Computed values

Crystal	Symmetry	System	Functional	Remark	³¹P isotropic hyperfine interaction a_iso [MHz]	³¹P dipolar HFC A_dip (A∥ = A_iso + 2A_dip) [MHz]
zinc-blende GaP	F-43m	S on P's site next to a vacancy of Ga, charge -1, spin 1/2, about Cs symmetry, nucleus: P with 3 Ga at 2.33 to 2.37 Å, with the most spin, mean of 2 alike	hybrid DFT (HSE06)	the isotropic part lacks core polarization	485	114
zinc-blende InP	F-43m	P on In's site next to Si on In's site, charge +2, spin 1/2, about Cs symmetry, nucleus: P with 3 P at 2.24 to 2.25 Å, part of the defect, 2.8 Å from the atom with the most spin	DD-PBE0 on HSE06 geometries	the isotropic part lacks core polarization	1511	61.6